DFT results

r2SCAN meta-GGA gives an O atom (bonded to 1 In and 3 Zn; 2.93 Å from the defect) at an O vacancy holding one H (charge +1; as H on metal; the missing O was bonded to 2 In and 2 Zn; nearest metals Zn at 2.0 Å, In at 2.2 Å, Zn at 2.3 Å, In at 2.4 Å and In at 2.8 Å) in amorphous oxide of In and Zn in the atomic ratio 1:5 (remark: such values missed their lab check; a learned potential made the glass) a NQCC C_Q for ¹⁷O of -1.91 MHz and a η (EFG) of 0.59.
HSE06 on r2SCAN geometries gives an O atom (bonded to 2 Ga and 1 Zn; 2.93 Å from the defect) at interstitial H (charge +1; as a hydroxyl; nearest metals Ga at 2.4 Å, In at 2.6 Å, Ga at 2.7 Å, Zn at 2.9 Å and Ga at 3.2 Å) in amorphous In-Ga-Zn oxide (In:Ga:Zn = 1:3:2) (remark: such values missed their lab check; a learned potential made the glass) a NQCC C_Q for ¹⁷O of -4.65 MHz.
LAK on r2SCAN geometries gives an O atom (bonded to 1 In and 2 Ga at 1.85 to 2.07 Å) in amorphous oxide with a metal composition of In:Ga:Zn = 1:2:1 (quenched structure 6, no defects) (remark: such values missed their lab check; a learned potential made the glass) a NQCC C_Q for ¹⁷O of 5.42 MHz.
r2SCAN meta-GGA gives an O atom (bonded to 2 Ga and 1 Zn; 3.74 Å from the defect) at an O vacancy holding two H (charge +2; as one H on metal and a hydroxyl; the missing O was bonded to 1 In, 2 Ga and 1 Zn; nearest metals Ga at 1.8 Å, Ga at 2.3 Å, In at 2.4 Å, Zn at 2.8 Å and Ga at 3.4 Å) in amorphous oxide with a metal composition of In:Ga:Zn = 2:3:1 (remark: such values missed their lab check; a learned potential made the glass) a NQCC C_Q for ¹⁷O of 4.50 MHz and a η (EFG) of 0.43.